Calculated properties

DFT (r2SCAN) run on lithium barium phosphate (P31c), absolute temperature 300 K finished: a-axis lattice thermal conductivity = 0.77 W/(m K), lattice thermal conductivity along the b axis = 0.77 W/(m K), c-axis phonon thermal conductivity kph = 1.2 W/(m K)
DFT (r2SCAN) run on orthorhombic perovskite zinc metagermanate, absolute temperature 300 K finished: median MFP of heat-carrying phonons = 28 nm, v_median of heat-carrying phonons = 3.5 km/s, median τ of heat-carrying phonons = 7.8 ps
DFT (r2SCAN) run on LiO2 (Immm) finished: EPC constant λ = 0.61, proportion of the total e-ph coupling strength λ carried by the three lowest-lying branches = 58 %, Tc = 3.8 K, Tc (anisotropic) = 13 K, McMillan superconducting critical temperature = 4.1 K, superconducting transition temperature from the Allen–Dynes formula = 4.2 K
DFT (r2SCAN) run on BaGaGeH (P3m1) finished: maximum longitudinal piezoelectric coefficient e33* = 0.20 C/m², maximum longitudinal piezoelectric strain constant = 5.3 pC/N, max. shear d coefficient = 6.8 pC/N, absolute value of the hydrostatic piezoelectric modulus dh = 2.2 pC/N, effective g33 along the optimum direction = 30.6 mV m/N, largest electromechanical coupling k_t² = 0.3 %